Formula	Symmetry	System	Method	Remark	Result
alpha-gallium(III) nitride	-	defect pair of beryllium at an interstitial site and a boron dopant on a gallium site ($\mathrm{Be_{i}}$–$\mathrm{B_{Ga}}$), charge +2, Cs symmetry, local vibrational mode: the 5th highest of 13	DFT-r2SCAN	may lie within the host's longitudinal optical band	fractional contribution to the kinetic energy of the mode from one nitrogen atom located 1.55 Å from the defect boron 0.29; fractional contribution to the kinetic energy of the mode from one nitrogen atom located 1.56 Å from the defect boron 0.29; fraction of the mode's kinetic energy localized on the defect's Be atom 0.13; fraction of the mode's kinetic energy localized on the defect's B atom 0.06; fractional contribution to the kinetic energy of the mode from one nitrogen atom located 1.46 Å from the defect boron 0.05; fractional contribution to the kinetic energy of the mode from one nitrogen atom located 1.64 Å from the defect beryllium 0.03
CuAu-type InGaAs$_2$	-	defect pair of hydrogen at an interstitial site and a silicon dopant on an indium site ($\mathrm{H_{i}}$–$\mathrm{Si_{In}}$), In and Ga in alternate (001) planes (the real alloy is mostly random), charge 0, Cs symmetry, local vibrational mode: the 4th highest of 5	DFT-r2SCAN	-	fraction of the mode's kinetic energy localized on the defect's Si atom 0.81; fractional contribution to the mode's kinetic energy from the larger contributor of 2 arsenic atoms 2.40 Å from the defect's silicon 0.09; kinetic energy distribution (KED) fraction for the more weakly contributing of 2 As atoms located 2.40 Å from the defect Si 0.08; tilt of the defect Si atom's oscillation direction away from the c-axis 89 degrees
hexagonal lanthanum(III) oxide	P$\bar{3}$m1	carbon dopant on a lanthanum site (CLa), charge +1, at a 4-fold site of O, 4-fold site of O and a 4-fold site of O, C1 symmetry, local vibrational mode: the 4th highest of 6	DFT-r2SCAN	the structure may be metastable in r2SCAN	fraction of the mode's kinetic energy localized on the defect's C atom 0.79; fractional contribution to the mode's kinetic energy from the larger contributor of 2 oxygen atoms 1.30 Å from the defect's carbon 0.07; kinetic energy distribution (KED) fraction for the more weakly contributing of 2 O atoms located 1.30 Å from the defect C 0.07; fractional contribution to the kinetic energy of the mode from one oxygen atom located 1.31 Å from the defect carbon 0.07; tilt of the defect C atom's oscillation direction away from the c-axis 1 degrees
carbon	Fd$\bar{3}$m	defect pair of a carbon self-interstitial and tin at a substitutional site ($\mathrm{C_{i}}$–$\mathrm{Sn_{C}}$), charge -2, Cs symmetry, local vibrational mode: the 6th highest of 6 found about its light atoms, mostly of atoms other than the defect's C	DFT-r2SCAN	the defect has a further local mode, which wasn't calculated	fraction of the mode's kinetic energy on a nearby C atom (4th largest contribution among 6 such atoms) 0.04; fraction of the mode's kinetic energy on a nearby C atom (5th largest contribution among 6 such atoms) 0.03; fraction of the mode's kinetic energy on a nearby C atom (6th largest contribution among 6 such atoms) 0.02
bixbyite In2O3	Ia-3	Mg on In's site next to Si on In's site, charge 0, C1 symmetry, local vibrational mode: the 4th highest of 6 found about its light atoms, mainly a stretch of O-Si	DFT-r2SCAN	the structure may be metastable in r2SCAN; further local modes may be missing	fractional contribution to the kinetic energy of the mode from one oxygen atom located 1.70 Å from the defect silicon 0.42; fraction of the mode's kinetic energy localized on the defect's Si atom 0.20; fractional contribution to the kinetic energy of the mode from one oxygen atom located 1.67 Å from the defect silicon 0.14; squared amplitude of the normalized mass-weighted eigenvector on an O atom close to the defect 0.09; fractional contribution to the kinetic energy of the mode from one oxygen atom located 1.69 Å from the defect silicon 0.04
sphalerite-type cadmium telluride	-	defect pair of a phosphorus dopant on a tellurium site and an arsenic dopant on a tellurium site (PTe–AsTe), charge +2, C1 symmetry, local vibrational mode: the 2nd highest of 5 found about its light atoms, mainly a stretch of Cd-P	DFT-r2SCAN	the defect has a further local mode, which wasn't calculated	fraction of the mode's kinetic energy localized on the defect's P atom 0.89; fraction of the mode's kinetic energy on a Cd atom 2.51 Å from the defect's P atom 0.08; angle between ⟨100⟩ and the displacement of the defect P atom 26 degrees
α-quartz germanium oxide	P3$_1$21	defect pair of a phosphorus dopant on a germanium site and an aluminum dopant on a germanium site (PGe–AlGe), charge 0, C1 symmetry, local vibrational mode: the 6th highest of 12, in a phonon gap	DFT-r2SCAN	-	normalised kinetic energy distribution (KED) weight of the Ge atom contributing less to the mode out of 2 nearby 0.04; fraction of the mode's kinetic energy localized on the defect's Al atom 0.04; tilt of the defect P atom's oscillation direction away from the c-axis 5 degrees
cubic gallium(III) arsenide	-	defect pair of a silicon dopant on a gallium site and a beryllium dopant on a gallium site (SiGa–BeGa), charge 0, Cs symmetry, local vibrational mode: the 5th highest of 6	DFT-r2SCAN	-	fraction of the mode's kinetic energy localized on the defect's Si atom 0.82; fractional contribution to the mode's kinetic energy from the larger contributor of 2 arsenic atoms 2.40 Å from the defect's silicon 0.07; kinetic energy distribution (KED) fraction for the more weakly contributing of 2 As atoms located 2.40 Å from the defect Si 0.07; angle between ⟨110⟩ and the displacement of the defect Si atom 0 degrees
2H-molybdenum(IV) sulfide	P6$_3$/mmc	defect pair of hydrogen at an interstitial site and a titanium dopant on a molybdenum site ($\mathrm{H_{i}}$–$\mathrm{Ti_{Mo}}$), 2H polytype, at the measured lattice, charge -1, Cs symmetry, local vibrational mode: the highest of 3, mainly a stretch of S-H	DFT-r2SCAN	the structure may be metastable in r2SCAN	fraction of the mode's kinetic energy localized on the defect's H atom 0.97; fractional contribution to the kinetic energy of the mode from one sulfur atom located 1.35 Å from the defect hydrogen 0.03; tilt of the defect H atom's oscillation direction away from the c-axis 12 degrees
wurtzite aluminum nitride	P6$_3$mc	defect pair of a carbon dopant on a nitrogen site and a carbon dopant on a nitrogen site (CN–CN), charge +3, Cs symmetry, local vibrational mode: the only one, mainly a stretch of C-C	DFT-r2SCAN	-	fraction of the mode's kinetic energy on the other of the two defect C atoms 0.50; proportion of the vibrational mode's kinetic energy carried by one atom of the defect's carbon pair 0.49; vibration angle from the c-axis for the other defect C atom 43 degrees
cubic yttrium(III) oxide	Ia$\bar{3}$	oxygen self-interstitial ($\mathrm{O_{i}}$), charge 0, C1 symmetry, local vibrational mode: the only one, mainly a stretch of O-O	DFT-r2SCAN	-	squared amplitude of the normalized mass-weighted eigenvector on one O atom at a distance of 1.48 Å from the defect O 0.59; fraction of the mode's kinetic energy localized on the defect's O atom 0.40; angle between ⟨110⟩ and the displacement of the defect O atom 10 degrees
cubic boron arsenide	-	defect pair of hydrogen at an interstitial site and a beryllium dopant on a boron site ($\mathrm{H_{i}}$–$\mathrm{Be_{B}}$), charge 0, Cs symmetry, local vibrational mode: the 4th highest of 5, a bend or wag of H across its bonds to Be and As, in a phonon gap	DFT-r2SCAN	-	fraction of the mode's kinetic energy localized on the defect's H atom 0.83; normalised kinetic energy distribution (KED) weight of the B atom contributing more to the mode out of 2 nearby 0.05; normalised kinetic energy distribution (KED) weight of the B atom contributing less to the mode out of 2 nearby 0.05; angle between ⟨110⟩ and the displacement of the defect H atom 0 degrees
wurtzite ZnO	P63mc	N on O's site next to a vacancy of O, charge +1, Cs symmetry, local vibrational mode: the 2nd highest of 3 found about its light atoms	DFT-r2SCAN	may lie within the host's longitudinal optical band	fraction of the mode's kinetic energy localized on the defect's N atom 0.76; greater of the fractional contributions to the mode kinetic energy from the 2 Zn neighbours 1.93 Å away from the N of the defect 0.04; mode KE fraction on one Zn at 1.93 Å from defect N (lower of 2 values) 0.03; tilt of the defect N atom's oscillation direction away from the c-axis 89 degrees
zinc-blende SiGe	F$\bar{4}$3m	defect pair of an antimony dopant on a silicon site and a boron dopant on a germanium site (SbSi–BGe), an ordered alloy, charge 0, C3v symmetry, local vibrational mode: the 2nd highest of 3	DFT-r2SCAN	-	fraction of the mode's kinetic energy localized on the defect's B atom 0.81; maximum kinetic energy distribution (KED) fraction among the 3 silicon atoms 2.09 Å from the defect's boron 0.06; kinetic energy fraction of the mode localized on the 2nd largest contributor of the 3 Si neighbors at 2.09 Å from the defect B 0.06; 3rd highest kinetic energy distribution (KED) fraction among the 3 silicon atoms 2.09 Å from the defect's boron 0.06; angle between ⟨111⟩ and the displacement of the defect B atom 0 degrees
zinc-blende indium(III) phosphide	F$\bar{4}$3m	phosphorus self-interstitial ($\mathrm{P_{i}}$), charge 0, Cs symmetry, local vibrational mode: the 3rd highest of 3 found about its light atoms, mostly of atoms other than the defect's P, in a phonon gap	DFT-r2SCAN	-	squared amplitude of the mode's normalized mass-weighted eigenvector on one P atom 2.13 Å from the defect's P 0.71; fractional contribution to the mode's kinetic energy from the larger contributor of 2 indium atoms 2.91 Å from the defect's phosphorus 0.07; kinetic energy distribution (KED) fraction for the more weakly contributing of 2 In atoms located 2.91 Å from the defect P 0.07; fraction of the mode's kinetic energy localized on the defect's P atom 0.04
4H-silicon carbide	P6$_3$mc	defect pair of oxygen at an interstitial site and a boron dopant on a silicon site ($\mathrm{O_{i}}$–$\mathrm{B_{Si}}$), 4H polytype, charge -1, Cs symmetry, local vibrational mode: the 2nd highest of 5, mostly of atoms other than the defect's B and O	DFT-r2SCAN	may lie within the host's longitudinal optical band	fraction of the mode's kinetic energy on a C atom 1.75 Å from the defect's B atom 0.70; normalised kinetic energy distribution (KED) weight of the Si atom contributing more to the mode out of 2 nearby 0.06; normalised kinetic energy distribution (KED) weight of the Si atom contributing less to the mode out of 2 nearby 0.06; fraction of the mode's kinetic energy localized on the defect's B atom 0.03
zinc-blende aluminum arsenide	-	defect pair of a tellurium dopant on an arsenic site and a carbon dopant on an arsenic site (TeAs–CAs), charge 0, Cs symmetry, local vibrational mode: the 6th highest of 13 found about its light atoms, mostly of atoms other than the defect's C, in a phonon gap	DFT-r2SCAN	further local modes may be missing	fractional contribution to the mode's kinetic energy from the larger contributor of 2 aluminum atoms 2.03 Å from the defect's carbon 0.19; kinetic energy distribution (KED) fraction for the more weakly contributing of 2 Al atoms located 2.03 Å from the defect C 0.14; fractional contribution to the kinetic energy of the mode from one aluminum atom located 2.00 Å from the defect carbon 0.07; normalised kinetic energy distribution (KED) weight of the As atom contributing more to the mode out of 2 nearby 0.03; normalised kinetic energy distribution (KED) weight of the As atom contributing less to the mode out of 2 nearby 0.02
calcium fluoride	Fm$\bar{3}$m	defect pair of an yttrium dopant on a calcium site and an oxygen dopant on a fluorine site (YCa–OF), charge +1, Cs symmetry, local vibrational mode: the only one	DFT-r2SCAN	may lie within the host's longitudinal optical band	fractional contribution of a nearby fluorine atom to the kinetic energy of the mode (3rd highest of 4 such contributions) 0.07; fraction of the mode's kinetic energy on a nearby F atom (4th largest contribution among 4 such atoms) 0.06; angle between ⟨111⟩ and the displacement of the defect O atom 14 degrees
zinc-blende gallium(III) phosphide	F$\bar{4}$3m	defect pair of an oxygen dopant on a phosphorus site and a nitrogen dopant on a phosphorus site (OP–NP), charge -1, C1 symmetry, local vibrational mode: the 5th highest of 5	DFT-r2SCAN	the cell may be too small; may lie within the host's longitudinal optical band	fraction of the mode's kinetic energy localized on the defect's O atom 0.69; fraction of the mode's kinetic energy localized on the defect's N atom 0.04; fraction of the mode's kinetic energy on a Ga atom 1.95 Å from the defect's O atom 0.02; fraction of the mode's kinetic energy on a Ga atom 2.04 Å from the defect's O atom 0.02; angle between ⟨100⟩ and the displacement of the defect O atom 14 degrees